Calculated properties

| Formula | Case | Functional | Remark | Result |
|---|---|---|---|---|
| zircon-type hafnium orthosilicate | Si–F complex (SiHf–FO), in its lowest form at each charge | DD-r2SCAN | the supercell may bias an open shell's anisotropy; not checked against measurements | P$_{min}$ (q = 0), lowest principal value of the elastic dipole tensor P$_{ij}$ (P > 0 for expansion) -2.0 eV; intermediate eigenvalue of the elastic dipole tensor in charge state 0 (positive for lattice expansion) 6.1 eV; maximum eigenvalue of the elastic dipole tensor P$_{ij}$ for q = 0 (positive = expansive) 6.8 eV |
| amorphous Ga-Zn oxide (Ga:Zn = 5:1) | O atom (bonded to 2 Ga and 1 Zn; 3.62 Å from the defect) at an O vacancy (charge 0; the missing O was bonded to 3 Ga; nearest metals Ga at 1.6 Å, Ga at 1.6 Å, Ga at 2.9 Å, Zn at 3.7 Å and Ga at 3.7 Å) | r2SCAN | not checked against measurements; a learned potential made the glass; with the core hole its sign may differ | ΔE$_B$(O 1s, initial state) with respect to the pristine-film O average -0.36 eV; initial-state contribution to the O 1s binding energy shift, referenced to the same atom with no defect present -0.17 eV |
| hydroxyl-covered monoclinic ZrO$_2$($\bar{1}$11) with a bridging OH density of 4.5 × 10¹⁴ cm⁻² | Cl atom (bonded to Si; accepting an H bond from O) of intact adsorbed Si2Cl6, coverage 0.75 per nm² | r2SCAN ΔSCF on r2SCAN+rVV10 geometries | its lab check passed, but had no case like this; partly dissociated, with a bond stretched by over 18%; a bond of the surface opens | Cl 2p3/2 BE (vs. E$_{vac}$ of the adsorbate-free surface, one-point calibration to experiment) 202.99 eV |
| isolated W adatom on strained Mo(110) (in-plane ε$_{xx}$ = ε$_{yy}$ = −3%) | - | r2SCAN+rVV10 | - | minimum adatom–Mo distance in the ground-state adsorption geometry 2.41 Å; height above the topmost atom of the clean surface at the most stable adsorption site 1.86 Å; atoms-in-molecules (AIM) charge at the lowest-energy site -0.17 e; adatom local spin magnetic moment, magnitude, by Hirshfeld analysis at the energetically most favorable site 0.00 Bohr magnetons |
| low-cristobalite SiO$_2$ (101) facet terminated by single silanols at 4.9/nm² | O atom (in C2H6OSSb; bonded to C and Sb; accepting an H bond from O) of the adsorbed product of the step O-Sb(OEt)2* + H2S → O-Sb(OEt)(SH)* + EtOH (earlier: Sb(OEt)3 binds at O-H and loses OEt as EtOH), coverage 0.61 per nm² | r2SCAN ΔSCF on r2SCAN+rVV10 geometries | not checked against measurements; the product may have lower forms; less sure, as electrons probably drifted into a level that the hole pulls down | core-level O 1s binding-energy shift (relative to O bonded to C and Sb in gaseous Sb(OEt)3) 0.32 eV; final-state (screening) part of the O 1s shift (relative to O bonded to C and Sb in gaseous Sb(OEt)3) -0.69 eV |
| polar o-phase (Pca21) Hf$_{0.5}$Zr$_{0.5}$O$_2$ (101) film with 12 layers of metal ions and vacuum on both sides | polar axis c, Hf and Zr in alternate planes, 1×2 cell, with 1 × (O²⁻ added on the positive face and O²⁻ taken off on the negative face) per 74 Å² cell | r2SCAN+rVV10 | not checked against measurements | vacuum level of the positively polarized surface relative to the negatively polarized surface 0.65 eV |
| silicon-doped cubic BN (space group F-43m), 6.25% N-site substitution, 5.3×10²¹ cm⁻³ | periodic array of neutral dopants, at the undoped r2SCAN lattice, site symmetry -43m, no spin-orbit coupling | LAK on r2SCAN geometries | not checked against measurements; another form is close in energy, and other methods may prefer it; its carriers are neither clearly free nor bound; the valence band edge is ill-defined | calculated mean in-gap impurity-band position ⟨E$_{IB}$⟩ − E$_{VBM}$ (minority spin) 1.78 eV; calculated onset of the impurity band in the gap (minority spin, VBM set to zero) 1.38 eV; calculated in-gap impurity band (IB) upper edge for minority spin (VBM = 0) 2.32 eV; occupation of the minority-spin impurity band in the band gap 67 %; percentage silicon character of the dopant-induced in-gap band in the minority spin channel 27 %; fraction of the minority-spin in-gap impurity band localized on the nearest neighbors of Si 33 % |
| breaking of the Si-O bond of Si(NH$_2$)$_2$(OH)-OSiH$_3$ by HF together with HCl in water (silicon oxynitride cluster model) | 3 further explicit waters, etchant at 1 mol/L, its parts already together, associative path | LC-ωPBE-D3(BJ)/SMD//B3LYP-D4 | this method missed its lab check; in ωB97M-V/SMD it lies below a neighboring minimum, so is no barrier from that side | Gibbs energy ΔG of transition state 2 (transfer of hydrogen) relative to the infinitely separated reactants at 25 °C -45.8 kJ mol⁻¹; Gibbs free energy of TS5 (H transfer) relative to the separated reactants at 25 °C -92.6 kJ mol⁻¹; free energy of the sixth TS referenced to infinitely separated reactants (H transfer) at 25 °C -82.5 kJ mol⁻¹ |